Computed values

We ran PBE+D3(BJ) on ZnSnO₂ (space group P4mm, #99) (in the unit cell of CdSnO₂) and found that its average nearest-neighbour interatomic distance is 2.097 angstrom and its mean distance between the zinc site and the 4 closest atoms is 2.042 angstrom. We ran PBEsol on In2Ga2AsSb3 (space group R3m) (on the lattice of In2Ga2PSb3) and found that its average nearest-neighbour interatomic distance is 2.613 angstrom and its mean distance between the arsenic site and the 4 closest atoms is 2.593 angstrom. When Hg₄Se₃S (space group P4̄3m, #215) (+2.4% biaxial strain parallel to (001), zero out-of-plane strain) is calculated with PBEsol, the average nearest-neighbour interatomic distance is 2.643 angstrom, the smallest first-neighbour distance of sulfur is 2.611 angstrom and the largest S–ligand distance in the first coordination shell is 2.611 angstrom. When FeB-type TiSi (space group Pnma) (+2.4% shear strain between [100] and [010]) is calculated with PBE, the average nearest-neighbour interatomic distance is 2.475 angstrom, the smallest first-neighbour distance of silicon is 2.398 angstrom and the largest Si–ligand distance in the first coordination shell is 2.768 angstrom. When LiCuTi₄S₈ (space group F4̄3m, #216) (uniaxial [111] strain of +2%, laterally clamped) is calculated with PBE, the average nearest-neighbour interatomic distance is 2.355 angstrom, the smallest first-neighbour distance of copper is 2.290 angstrom and the largest Cu–ligand distance in the first coordination shell is 2.300 angstrom. We ran PBE+D3(BJ) on Hf₃ZrSe₈ (space group C2/m, #12) (-2.4% biaxial strain parallel to (100), zero out-of-plane strain) and found that its average nearest-neighbour interatomic distance is 2.649 angstrom, its smallest first-neighbour distance of selenium is 2.646 angstrom and its largest Se–ligand distance in the first coordination shell is 2.666 angstrom. We ran r2SCAN on Sn₂Ge₅Si₅ (space group P1, #1) (shear strain of +1.5% between the [010] and [001] directions) and found that its average nearest-neighbour interatomic distance is 2.443 angstrom, its smallest first-neighbour distance of germanium is 2.402 angstrom and its largest Ge–ligand distance in the first coordination shell is 2.570 angstrom. When Co4GeSi3 (space group R3) (+3.38% shear strain between [11-20] and [0001]) is calculated with PBE, the average nearest-neighbour interatomic distance is 2.323 angstrom, the smallest first-neighbour distance of cobalt is 2.306 angstrom and the largest Co–ligand distance in the first coordination shell is 2.845 angstrom. We ran PBE on a sheet of SnS2 and found that its average nearest-neighbour interatomic distance is 2.595 angstrom, its height difference Δz between the highest and lowest atoms is 2.956 angstrom, its lattice parameter along the a axis is 3.694 angstrom and its mean distance between the tin site and the 6 closest atoms is 2.595 angstrom. When rutile PtO₂ is calculated with PBEsol (remark: doubtful), the average nearest-neighbour interatomic distance is 1.974 angstrom. When ScB₃N₄ (space group Imm2, #44) (in the unit cell of AlB₃N₄) is calculated with PBE+D3(BJ), the average nearest-neighbour interatomic distance is 1.489 angstrom and the mean distance between the scandium site and the 3 closest atoms is 1.758 angstrom. When WMoS4 (space group Pmma) (on the lattice of WMoSe4) is calculated with rev-vdW-DF2, the average nearest-neighbour interatomic distance is 2.443 angstrom and the mean distance between the sulfur site and the 3 closest atoms is 2.447 angstrom. We ran r2SCAN on hexagonal YFeO₃ (space group P6₃/mmc, #194) (+4.5% biaxial strain parallel to (0001), zero out-of-plane strain) (remark: not the ground state) and found that its average nearest-neighbour interatomic distance is 2.057 angstrom, its smallest first-neighbour distance of yttrium is 2.350 angstrom and its largest Y–ligand distance in the first coordination shell is 2.350 angstrom. We ran PBEsol on Hf₂Ta (space group P3m1, #156) (in the unit cell of Ti₂Ta) and found that its average nearest-neighbour interatomic distance is 2.762 angstrom and its mean distance between the Hf site and its first-shell neighbors is 2.967 angstrom. We ran PBEsol on phenacite-type Ge₃N₄ (uniaxial [11̄00] strain of -2.25%, laterally clamped) and found that its average nearest-neighbour interatomic distance is 1.822 angstrom, its smallest first-neighbour distance of nitrogen is 1.817 angstrom and its largest N–ligand distance in the first coordination shell is 1.837 angstrom. We ran rev-vdW-DF2 on WCrS2Se2 (space group P3m1) (+3.38% shear strain between [11-20] and [0001]) and found that its average nearest-neighbour interatomic distance is 2.401 angstrom, its smallest first-neighbour distance of sulfur is 2.313 angstrom and its largest S–ligand distance in the first coordination shell is 2.413 angstrom. We ran PBE on Al₃PAsSb (space group P3m1, #156) (in the unit cell of Ga₃PAsSb) and found that its average nearest-neighbour interatomic distance is 2.472 angstrom and its mean distance between the aluminum site and the 4 closest atoms is 2.529 angstrom. We ran r2SCAN on ZnCd₃O₄ (space group P4̄3m, #215) (uniaxial [001] strain of +2.25%, laterally clamped) and found that its average nearest-neighbour interatomic distance is 2.084 angstrom, its smallest first-neighbour distance of cadmium is 2.219 angstrom and its largest Cd–ligand distance in the first coordination shell is 2.221 angstrom. When a sheet of SnBrI (on the lattice of PbBrI) is calculated with PBEsol, the average nearest-neighbour interatomic distance is 3.052 angstrom, the height difference Δz between the highest and lowest atoms is 3.391 angstrom and the mean distance between the tin site and the 6 closest atoms is 3.082 angstrom. We ran r2SCAN+rVV10 on CuO (space group Cmce) (+2.4% biaxial strain in the (001) plane, other dimensions held) and found that its average nearest-neighbour interatomic distance is 1.962 angstrom, its smallest first-neighbour distance of oxygen is 1.962 angstrom and its largest O–ligand distance in the first coordination shell is 2.004 angstrom. When Na₄SnS₄ (space group P4̄2₁c, #114) (uniaxial [110] strain of +2%, laterally clamped) is calculated with PBE, the average nearest-neighbour interatomic distance is 2.607 angstrom, the smallest first-neighbour distance of sulfur is 2.431 angstrom and the largest S–ligand distance in the first coordination shell is 2.431 angstrom. When ZrHfN2 (space group P4/mmm) (on the lattice of ZrTiN2) is calculated with PBE, the average nearest-neighbour interatomic distance is 2.218 angstrom and the mean distance between the hafnium site and the 6 closest atoms is 2.225 angstrom. We ran r2SCAN on TaNbP₂ (space group R3̄m, #166) (in the unit cell of TaNbAs₂) and found that its average nearest-neighbour interatomic distance is 2.617 angstrom and its mean distance between the phosphorus site and the 6 closest atoms is 2.626 angstrom. We ran PBEsol on CdMgSeTe (space group P4/mmm, #123) (in the unit cell of HgMgSeTe) and found that its average nearest-neighbour interatomic distance is 2.877 angstrom and its mean distance between the cadmium site and the 6 closest atoms is 2.901 angstrom. When a two-dimensional structure of WCrO₆ (in-plane strain: +2%, biaxial) is calculated with PBE, the average nearest-neighbour interatomic distance is 1.729 angstrom, the height difference Δz between the highest and lowest atoms is 6.047 angstrom, the smallest first-neighbour distance of chromium is 1.576 angstrom and the largest Cr–ligand distance in the first coordination shell is 1.597 angstrom. We ran rVV10 on 1T-VS2 (space group P-3m1) (on the lattice of CrS2) and found that its average nearest-neighbour interatomic distance is 2.393 angstrom and its mean distance between the vanadium site and the 6 closest atoms is 2.393 angstrom. We ran PBE+D3(BJ) on Mn₄SeTe₃ (space group P4mm, #99) (in the unit cell of Fe₄SeTe₃) and found that its average nearest-neighbour interatomic distance is 2.480 angstrom and its mean distance between the manganese site and the 8 closest atoms is 2.519 angstrom. We ran PBEsol on Cs₃ZnCl₅ (space group I4/mcm, #140) (uniaxial [100] strain of +1.5%, laterally clamped) and found that its average nearest-neighbour interatomic distance is 2.788 angstrom, its smallest first-neighbour distance of cesium is 3.399 angstrom and its largest Cs–ligand distance in the first coordination shell is 3.829 angstrom. When Al4P2AsSb (space group Pmm2) (on the lattice of Ga4P2AsSb) is calculated with PBE, the average nearest-neighbour interatomic distance is 2.464 angstrom and the mean distance between the aluminum site and the 4 closest atoms is 2.490 angstrom. We ran PBEsol on GaBNSb (space group P3m1, #156) (shear strain of +3.6% between the [112̄0] and [11̄00] directions) and found that its average nearest-neighbour interatomic distance is 1.849 angstrom, its smallest first-neighbour distance of boron is 1.554 angstrom and its largest B–ligand distance in the first coordination shell is 1.554 angstrom. We ran PBEsol on AsGaAlP₃ (space group P3m1, #156) (in the unit cell of InGaAlP₃) and found that its average nearest-neighbour interatomic distance is 2.395 angstrom and its mean distance between the arsenic site and the 4 closest atoms is 2.493 angstrom. When Ca₃Hf₃Pb₂C₂ (space group P4̄m2, #115) (in the unit cell of Ca₃Hf₃Sn₂C₂) is calculated with r2SCAN, the average nearest-neighbour interatomic distance is 2.497 angstrom and the mean distance between the lead site and the 12 closest atoms is 3.318 angstrom.